First-principles data

FrK4Br5 [Immm] (+1.2% uniaxial strain along [010]) was studied in DFT-r2SCAN, where its static dielectric constant equals 6.3. Li2CuSbS4 [I-4] was studied in SevenNet-l3i5 (machine-learned potential), where its bulk modulus equals 33 GPa.